Computed values

Within r2SCAN meta-GGA, YPt2Ga3 (Cmmm) is found to have a ΔHf of -0.80 eV atom⁻¹. MnTaTe4 (P-3m1) was studied in r2SCAN+rVV10, where its ΔHf equals -0.38 eV atom⁻¹. Y3Ga8 (P6/mmm) (nonmagnetic calculation) was studied in r2SCAN meta-GGA, where its ΔHf equals -0.49 eV atom⁻¹. Tl2HfI6 (Fm-3m) was studied in DFT (PBE), where its ΔHf equals -0.78 eV atom⁻¹.